{"compound": "Ba2OTe(001) [P4/nmm]/Ag2BaSnSe4(001) [I222] interface", "method": "r2SCAN+rVV10 with HSE06 band edges", "valence offset (film less substrate) [eV]": -0.71, "conduction offset (film less substrate) [eV]": 0.84}
{"compound": "Hf(0001) [P63/mmc] deposited on NbN(10-11) [P-6m2]", "method": "r2SCAN+rVV10", "work of separation [J/m²]": 4.00, "shortest distance across [Å]": 2.32, "contact potential [eV]": 1.05}
{"compound": "Cu3Al(100) [Pmmn] deposited on SiO2(101) [I-42d]", "method": "r2SCAN+rVV10", "shortest distance across [Å]": 1.80, "interface dipole [eV]": -0.19}
{"compound": "Mo0.5W0.5Te2/PtSeS heterobilayer", "method": "r2SCAN+rVV10", "binding energy [meV/Å²]": 16.10, "spacing [Å]": 3.568, "interface dipole [eV]": -0.223}
{"compound": "Nb deposited on AlP(110)", "method": "r2SCAN with HSE06 band edges", "remark": "this method failed a lab check: a barrier's change between two contacts on one III–V crystal; this method failed a lab check: a barrier's change between two nitrides or other such compounds on Si or Ge", "electron barrier [eV]": 0.54, "hole barrier [eV]": 1.72}
{"compound": "crystalline Ta3NbN4/Al2O3 interface", "method": "DFT-r2SCAN", "remark": "a learned potential made the glass; this method failed its lab check", "effective work function [eV]": 4.458}
{"compound": "Ho deposited on GaSb(110)", "method": "r2SCAN with HSE06 band edges", "remark": "this method failed a lab check: a barrier's change between two contacts on one III–V crystal; this method failed a lab check: a barrier's change between two nitrides or other such compounds on Si or Ge; 4f levels left out", "electron barrier [eV]": 0.27, "hole barrier [eV]": 0.27}
{"compound": "crystalline MoNbN2 on amorphous ZrO2 with 2 O/nm² between them", "method": "DFT-r2SCAN", "remark": "a learned potential made the glass; this method failed its lab check", "effective work function [eV]": 4.313}
{"compound": "antimonene on PtTe2", "method": "r2SCAN+rVV10", "binding energy [meV/Å²]": 12.79, "spacing [Å]": 3.753, "interface dipole [eV]": -0.09}
{"compound": "NiSi deposited on Si(110), with Ti segregation", "method": "DFT-r2SCAN", "interface energy [J/m²]": 0.93}
{"compound": "La3TaO7(001) [Cmcm] deposited on MgSe2(100) [Pa-3]", "method": "r2SCAN+rVV10", "work of separation [J/m²]": 0.67, "shortest distance across [Å]": 1.93, "interface dipole [eV]": -0.38}
{"compound": "MoIr3 deposited on 6H-SiC(0001)", "method": "DFT-r2SCAN", "interface energy [J/m²]": 0.62}